First-principles data

* Ba1 F7 Na1 Ni1 (P-1, #2), no spin: r²SCAN+U density 3.57 g/cm³